Within r2SCAN+U, CoV3Sb2P6O24 (space group P1) is found to have a 5p-projected electron count per Sb site in the occupied bands of 1.3, a VBM-referenced center of mass of the occupied Sb 5p partial DOS of -5.74 eV, a 3p-projected electron count per P site in the occupied bands of 1.0, a VBM-referenced center of mass of the occupied P 3p partial DOS of -6.77 eV, a 2p-projected electron count per O site in the occupied bands of 5.0 and a VBM-referenced center of mass of the occupied O 2p partial DOS of -4.70 eV. La4BiAsSe2 (space group P2/m) was studied in r2SCAN+rVV10, where its ε_2 at 3 eV excluding the intraband (Drude) term equals 7.2 and its ε_2 at 5 eV excluding the intraband (Drude) term equals 7.8. AgRhSnS3 (space group Cmcm) was studied in r2SCAN, where its volume-normalized absorption cross section of a small nanosphere in water (400–700 nm) equals 11 μm²/μm³ and its volume-normalized absorption cross section of a small nanosphere in water (700–1350 nm) equals 3.1 μm²/μm³. Al6Zn5Ag (space group Cmmm) was studied in r2SCAN, where its lightness (L*) equals 90, its CIELAB a* equals 2, its CIELAB b* (+ yellow, − blue) equals -5 and its chroma (C*_ab) equals 5. Within r2SCAN, Sn2Ni2Nd (space group I4/mmm) is found to have a g(E_F) of 0.67 per eV per atom. Within r2SCAN+rVV10, Y4Sb3Te (space group Pm-3m) is found to have a computed E_gap of 0.00 eV. PuYRb2Se4 (space group P2/m) was studied in r2SCAN+rVV10 shifted to the HSE06 gap, where its n_∞ equals 2.23, its high-frequency dielectric constant equals 4.99, its optical constant n at 589 nm equals 2.40, its long-wavelength Δn equals 0.169, its Δn(589 nm) equals 0.284 and its direct absorption onset at α = 1 μm⁻¹ equals 2.23 eV. Ti10Ga3Sb3 (space group P-62m) was studied in r2SCAN, where its Ti-3d N(E_F) per eV per Ti atom equals 0.89, its Ga-4s N(E_F) per eV per Ga atom equals 0.004, its Ga-4p N(E_F) per eV per Ga atom equals 0.076, its Sb-5s N(E_F) per eV per Sb atom equals 0.003 and its Sb-5p N(E_F) per eV per Sb atom equals 0.054. Au2Ag3Sr8 (space group Cmmm) was studied in r2SCAN, where its computed E_gap equals 0.00 eV. WErO4Cl (space group C2/m) was studied in r2SCAN, where its electron effective mass at 5° from [10−1] equals 1.1 mₑ, its m_e* along b equals 1.3 mₑ and its electron effective mass at 23° from the normal to the ab plane equals 2.0 mₑ. CrPbAsO6 (space group P312) was studied in r2SCAN+U, where its ab-plane effective electron mass equals 5.3 mₑ and its electron effective mass along [001] equals 4.6 mₑ. Within r2SCAN, Er3NiSi3 (space group C2/m) is found to have an electric field gradient V_zz at Ni of -2.57 ×10²¹ V/m², an EFG asymmetry (Ni) of 0.65, a modulus of the nickel nuclear quadrupole coupling e²Qq/h of 10.1 MHz and a Ni NQR frequency ν_NQR (highest line) of 5.37 MHz. Hg5AgO6 (space group P-1) was studied in r2SCAN+rVV10 shifted to the HSE06 gap, where its 589 nm refractive index for polarization 46° off the c-axis equals 2.56, its principal refractive index at 589 nm (40° from b) equals 2.68 and its principal refractive index at 589 nm (50° from b) equals 3.02. PdLa2Sb2 (space group P63mc) was studied in r2SCAN+rVV10, where its resistivity–mean free path product along the worst axis equals 454 ×10⁻¹⁶ Ω m². Within r2SCAN+U, Sr2MnV2O9H (space group P21) is found to have a modulus of the hydrogen nuclear quadrupole coupling e²Qq/h of 0.168 MHz and a H NQR frequency ν_NQR (highest line) of 0.128 MHz. GdO4N (space group Aem2) was studied in r2SCAN+rVV10, where its nearest-neighbour N–O distance equals 1.19 Å and its nearest-neighbour Gd–O distance equals 2.25 Å. Within r2SCAN, In3Hf (space group I4/mmm) is found to have a bare conduction-electron plasma energy E_p of 4.77 eV, a smallest principal value of unscreened ħω_p of 4.46 eV, an energy of the lowest plasmon mode of 12.50 eV, an α_s (opaque sample) of 41 %, a fraction of daylight transmitted by a 10-nm-thick film of 9 % and a spectral width of the indefinite-permittivity range of 0.00 eV. Within HSE06, Np2Sr2O7 (space group P21/m) is found to have a computed E_gap of 2.97 eV. CrRh3Ir12 (space group P4/mmm) was studied in r2SCAN, where its electric field gradient V_zz at Cr equals -0.97 ×10²¹ V/m², its EFG asymmetry (Cr) equals 0.00, its modulus of the chromium nuclear quadrupole coupling e²Qq/h equals 3.52 MHz and its Cr NQR frequency ν_NQR (highest line) equals 1.76 MHz. BaRhIn3Sn (space group Pmma) was studied in r2SCAN, where its average Bader charge of Ba equals 1.21 e, its average Bader charge of Rh equals -0.99 e, its average Bader charge of In equals 0.02 e and its average Bader charge of Sn equals -0.28 e. UNiSe3 (space group Pnma) was studied in r2SCAN, where its average Bader charge of Ni equals 0.43 e, its average Bader charge of U equals 1.98 e and its average Bader charge of Se equals -0.80 e. Within r2SCAN+rVV10, UTl2RbCl8 (space group P2/m) is found to have an unsigned on-site spin magnetic moment (U, w/ SOC) of 1.00 Bohr magnetons and a spin contribution to the total magnetic moment with SOC of 0.93 μB per formula unit. Within r2SCAN+rVV10, NbTe4 (space group P4/ncc) is found to have a g(E_F) of 0.15 per eV per atom. Within r2SCAN+U, RhCoF6 (space group P-1) is found to have an elastic tensor component C44 of 51.1 GPa, an elastic tensor component C55 of 48.1 GPa, an elastic tensor component C66 of 36.0 GPa, an elastic tensor component C14 of -23.2 GPa, an elastic tensor component C15 of -3.9 GPa and an elastic tensor component C16 of 0.7 GPa.